Computed values

NaLa2RuO6 (space group P21/c), Rh substituting for Ru, 1 in 4 by optB88-vdW (remark: not the ground state; doubtful: the moment doesn't fit the electron count, so bands are partly filled on this k-mesh) → total magnetic moment per cell 10.66 Bohr magnetons, largest on-site spin moment 1.784 Bohr magnetons
MoLi$_4$O$_5$ (space group P-1), H substituting for O ($\mathrm{H_{O}}$) (site 2 of 5), 1 in every 20 substituted by r²SCAN+D3(BJ)-ATM → total magnetic moment per cell 1 Bohr magnetons
PdSrF$_5$ (space group C2/c), Ir substituting for Pd ($\mathrm{Ir_{Pd}}$), 1 in every 4 substituted by LDA → total magnetic moment per cell 1 Bohr magnetons, largest on-site spin moment 0.426 Bohr magnetons
MgHg2ZnS4 (space group R3m), Au substituting for Zn, 1 in 4 by HISS (remark: doubtful) → total magnetic moment per cell 1 Bohr magnetons
CoCaS$_2$O$_8$ (space group C2/m), neutral H interstitial defect ($\mathrm{H_{i}}$), 36-atom host supercell by r²SCAN+rVV10 → total magnetic moment per cell 8 Bohr magnetons, largest on-site spin moment 2.452 Bohr magnetons
ordered Si$_{0.5}$Ge$_{0.5}$ (space group P-6m2), As substituting for Ge ($\mathrm{As_{Ge}}$) (site 1 of 3), 1 in every 24 substituted by N12 (remark: doubtful: the moment doesn't fit the electron count, so bands are partly filled on this k-mesh) → total magnetic moment per cell 0.547 Bohr magnetons, largest on-site spin moment 0.022 Bohr magnetons
dicalcium aluminate (space group Fmmm), Pb substituting for Al ($\mathrm{Pb_{Al}}$) (4-fold site), 1 in every 8 substituted by PBEsol+D3(BJ) → total magnetic moment per cell 1 Bohr magnetons, largest on-site spin moment 0.193 Bohr magnetons
Ga4Al4NP7 (space group P1), Pb substituting for Ga (site 3 of 4), 1 in 8 by LAK (remark: doubtful: the moment doesn't fit the electron count, so bands are partly filled on this k-mesh) → total magnetic moment per cell 0.778 Bohr magnetons, largest on-site spin moment 0.166 Bohr magnetons
Mo$_2$CaO$_4$ (space group Imma), Cr substituting for Mo ($\mathrm{Cr_{Mo}}$), 1 in every 8 substituted by PBEsol+SOC → total magnetic moment per cell 0.015 Bohr magnetons, largest on-site spin moment 2.645 Bohr magnetons, largest magnitude of the atomic orbital moment μ$_L$ 0.052 Bohr magnetons
GdNbO4 (space group C2/c), N substituting for O (3-fold site), 1 in 16 by r2SCAN (remark: doubtful: the run may have ended in a false, metastable or unconverged electronic or spin state) → total magnetic moment per cell 29 Bohr magnetons
Mg2SeI2, Sb substituting for Se in a sheet, 1 in 7 by PBEsol → total magnetic moment per cell 1 Bohr magnetons, largest on-site spin moment 0.255 Bohr magnetons
ordered Sn$_{0.5}$Ge$_{0.5}$SSe (space group P2$_1$/m), Ga substituting for Sn ($\mathrm{Ga_{Sn}}$), 1 in every 4 substituted by r2SCAN (remark: doubtful: the moment doesn't fit the electron count, so bands are partly filled on this k-mesh) → total magnetic moment per cell 0.778 Bohr magnetons, largest on-site spin moment 0.176 Bohr magnetons
RhBaO$_6$I (space group P312), neutral H interstitial defect ($\mathrm{H_{i}}$), 27-atom host supercell by TM → total magnetic moment per cell 1 Bohr magnetons, largest on-site spin moment 0.130 Bohr magnetons
ordered In$_{0.25}$Al$_{0.75}$P (space group R3m), neutral antisite In on the P sublattice ($\mathrm{In_{P}}$) (site 1 of 4), 32-atom host supercell by mTASK (remark: doubtful) → total magnetic moment per cell 0.222 Bohr magnetons, largest on-site spin moment 0.037 Bohr magnetons
CdBaSbF (space group P4/nmm), Si substituting for Sb ($\mathrm{Si_{Sb}}$), x_Si = 12.5% by r2SCAN (remark: doubtful) → total magnetic moment per cell 0.333 Bohr magnetons, largest on-site spin moment 0.033 Bohr magnetons
Al$_4$VO$_7$ (space group Cmcm), Ti substituting for vanadium ($\mathrm{Ti_{V}}$), 1 in every 4 substituted by r2SCAN → total magnetic moment per cell 11 Bohr magnetons, largest on-site spin moment 2.411 Bohr magnetons
FePt2Ni (space group P4/mmm), In substituting for Ni, 1 in 8 by HSE06 (remark: doubtful) → total magnetic moment per cell 42.62 Bohr magnetons
bridgmanite (MgSiO3) (space group Pnma), Pt substituting for Mg, 1 in 8 by PBEsol → total magnetic moment per cell 2 Bohr magnetons, largest on-site spin moment 1.167 Bohr magnetons
HfZr2TiO8 (space group C2/m), F substituting for O (next to 1 Hf and 2 Zr), 1 in 24 by r2SCAN (remark: doubtful) → total magnetic moment per cell 1 Bohr magnetons, largest on-site spin moment 0.697 Bohr magnetons
CN (space group Pnnm), Ga substituting for C ($\mathrm{Ga_{C}}$), 1 in every 32 substituted by r2SCAN → total magnetic moment per cell 1 Bohr magnetons, largest on-site spin moment 0.158 Bohr magnetons
pyrite-type lead dioxide, Co substituting for Pb ($\mathrm{Co_{Pb}}$), 1 in every 8 substituted by r²SCAN+rVV10 (remark: doubtful) → total magnetic moment per cell 1.031 Bohr magnetons, largest on-site spin moment 0.799 Bohr magnetons
Lu$_2$Ba$_2$O$_5$ (space group Ima2), N substituting for O ($\mathrm{N_{O}}$) (site 1 of 3), 1 in every 20 substituted by WC → total magnetic moment per cell 0.989 Bohr magnetons, largest on-site spin moment 0.721 Bohr magnetons
gamma-tellurium dioxide, As substituting for O ($\mathrm{As_{O}}$) (next to 1 Te), 1 in every 16 substituted by PBEsol → total magnetic moment per cell 1 Bohr magnetons, largest on-site spin moment 0.442 Bohr magnetons
zero-dimensional perovskite tetracesium lead hexabromide (space group R-3c), Ga substituting for Pb ($\mathrm{Ga_{Pb}}$), 1 in every 4 substituted by r²SCAN+rVV10 → total magnetic moment per cell 1 Bohr magnetons, largest on-site spin moment 0.387 Bohr magnetons